Computed values

HSE06 hybrid DFT predicts that Sr8Ca2B6PN11 [P4mm] has an electronic density of states near the Fermi level (within about 0.4 eV) of 0.206 states/eV per atom.